Calculated properties

Calculations on Ag in Fm-3m, no. 225 (in tension along [211], other stresses relaxed) with DFT (r2SCAN) (remark: not checked against measurements; in r2SCAN an instability sets in before the peak) yield an engineering strain corresponding to the ideal tensile strength of 17.5 %. Calculations on AlSb in F-43m (in tension along [110], other stresses relaxed) with RPBE (remark: not checked against measurements) yield an engineering strain corresponding to the ideal tensile strength of 22.5 %. With DFT (r2SCAN), we obtain for BeSe in F-43m, no. 216 (in tension along [111], other stresses relaxed) (remark: not checked against measurements) an engineering strain corresponding to the ideal tensile strength of 12.5 %.